Computed values

A C atom (bonded to 2 H, C and Al, and to Ti of the surface) of intact adsorbed AlEt3 on bare (101) surface of anatase TiO<sub>2</sub> (areal coverage of 0.86 per square nanometer) was studied in HSE06 ΔSCF on r2SCAN+rVV10 geometries (remark: its lab check passed, but had no case like this; at best metastable, as a reacted form is lower), where its C 1s core-level binding energy (CLBE, from the surface's pre-adsorption vacuum level, aligned to one measured peak) equals 288.83 eV.

A C atom (in C3H7O; bonded to 3 H and C; C-C 1.53 Å) of reacted iPrOH (split into C3H7O (on Ga) and H (on N)) on bare GaN (10-10) substrate (areal coverage of 1.01 per square nanometer) was studied in r2SCAN+rVV10 (remark: other products may be lower), where its length of the shortest carbon–hydrogen bond equals 1.09 Å, its d<sub>max</sub>(C–H) equals 1.11 Å and its height relative to the topmost heavy atom of the surface before adsorption equals 2.6 Å.

Within ωB97M-V//r2SCAN+rVV10, the reaction Zr(OCH3)* + F* + Si(CH3)3(OCH3)(g) → Zr(OCH3)2* + SiF(CH3)3(g) at a top Zr atom (originally bonded to 6 F; already out on the surface, 6.4 Å from its lattice site) on fluorine-terminated m-ZrO<sub>2</sub>(-111) with a F surface density of 18.0 nm⁻² (reconstructed surface, 1.33 nm² cell) (remark: not checked against measurements; includes a rearrangement of the surface; the surface has many rebuilt forms, and lower ones may exist; the surface is metastable, as it has a lower form) is found to have a ΔE<sub>rxn</sub> for the ligand-uptake step of -0.61 eV.

Within r2SCAN meta-GGA, a Ga atom (bonded to 5 O; 2.54 Å from the defect) at interstitial H (charge +1; as a hydroxyl; nearest metals Ga at 2.4 Å, Ga at 2.5 Å, Ga at 2.6 Å, Ga at 2.8 Å and Ga at 3.1 Å) in a-InGaO (In:Ga = 1:5) (remark: not checked against measurements; a learned potential made the glass; includes a lasting rearrangement of the glass; without the cell's charged background, about 0.2 eV higher per unit of positive charge; with the core hole its sign may differ) is found to have a Ga 1s BE shift (initial state only) vs. mean Ga BE of the defect-free film of -0.02 eV and a Ga 1s binding energy shift without final-state effects, relative to the same atom in the absence of the defect of -0.05 eV.

Within HSE06 hybrid DFT, vanadium (V, which isn't a vacancy) on Ga's site in beta-Ga2O3 (C2/m) (on the Ga site with 6 O neighbours at a mean 2.00 Å, net spin 1 μB at charge +1 and 2 μB at charge 0) is found to have a (+/0) level relative to the valence band maximum of 2.36 eV and a (+/0) level's depth below the conduction band minimum of 1.85 eV.

Within PBEsol on r2SCAN+rVV10 geometries, a suspended 6-cation-layer-thick TiO<sub>2</sub> membrane cut parallel to the (101) plane of anatase (I41/amd) ((2×1) slab cell, clean, 2 Ga-for-Ti substitution and 1 V_O per 39 Å² surface unit cell, dopants at the slab centre) (remark: not checked against measurements) is found to have a solution energy (taking up β-Ga2O3 and giving off rutile TiO2) of 0.890 eV per Ga and a magnitude of the dopant-induced change in the vacuum potential step across the slab of 0.06 eV.

The recoil ejection of SiH from the surface of Si(111):H (1 H on each outermost Si) (SiH fragment recoiling as a whole at 10.3 eV, direction 50° from the outward surface normal with azimuth drawn at random among open ones, held by 3 Si-Si bonds, Si 1.50 Å down from the highest atom, 1.15 nm² cell, 0 K, one trajectory) was studied in r2SCAN molecular dynamics, where its mag. moment on the SiH (atomic spheres, 117.46 fs) equals 0.20 Bohr magnetons, its mag. moment on the SiH (atomic spheres, 156.97 fs) equals 0.28 Bohr magnetons and its mag. moment on the SiH (atomic spheres, 212.06 fs) equals 0.28 Bohr magnetons.

Within r2SCAN meta-GGA, an O atom (bonded to 3 In and 1 Ga at 1.96 to 2.26 Å) in amorphous InGaZnO<sub>4</sub> generated with a cooling rate of 3 K/ps (sample 6, generated by quenching, no defect introduced) (remark: such values missed their lab check; a learned potential made the glass) is found to have a ¹⁷O QCC (C_Q) of 3.54 MHz and a η<sub>Q</sub> of 0.37.